Computed values

Q: What does HSE06 give for Ir on Al's site in wurtzite AlN [P63mc] (charge 0, spin 1, about C3v symmetry, nucleus: Al with 4 N at 1.85 to 1.89 Å, 3.16 Å from the atom with the most spin, mean of 6 alike) (remark: the isotropic part lacks core polarization)?
A: The ²⁷Al isotropic hyperfine coupling constant is 6.60 MHz and the axial part b of the aluminum-27 hyperfine interaction (A∥ = A_iso + 2b) is 0.65 MHz.